Simulation summary

Within r2SCAN+rVV10, Ba3SnO (Imma) is found to have a net magnetic moment μ of 0.00 Bohr magnetons per atom. Pd2Te3 (R-3c) was studied in r2SCAN, where its net magnetic moment μ equals 0.00 Bohr magnetons per atom. Zr8Ge2C7 (R-3m) was studied in r2SCAN, where its net magnetic moment μ equals 0.00 Bohr magnetons per atom. Within r2SCAN+rVV10, calcium thiosilicate (Pnma) is found to have a net magnetic moment μ of 0.00 Bohr magnetons per atom.